Simulation summary

## Cl/ML-MoS2 at 8.6 Cl per nm², 1.40 nm² cell
r²SCAN+rVV10 results
remark: a rebuilt layer, which a real surface needn't reach; from a provisional projection
ICOHP_avg,before of retained Mo–S back bonds for surface Mo that ends up bonded to 1 added Cl: -3.46 eV
back-bond strength as mean ICOHP after modification, intact Mo–S bonds of surface Mo bonded to 1 added Cl: -3.61 eV